At the BEEF-vdW level, P on the Ge site (P_Ge) (site 3 of 6) in SnSi3CGe3 in No. 6 (substituted fraction x = 1/12) shows a density of states N(E) averaged over approximately E_F ± 0.4 eV of 0.112 states/eV per atom.

According to revTPSS, Nb on the Ta site (Nb_Ta) in HfTaC2 in No. 166 (substituted fraction x = 1/7) has a density of states N(E) averaged over approximately E_F ± 0.4 eV of 0.275 states/eV per atom.

At the rev-vdW-DF2 level, Sr2Pd4Ga3Al in P-4m2 shows a density of states N(E) averaged over approximately E_F ± 0.4 eV of 0.532 states/eV per atom.

At the GGA-PBEsol level, Cu2RhSe4 in No. 10 shows a density of states N(E) averaged over approximately E_F ± 0.4 eV of 0.387 states/eV per atom.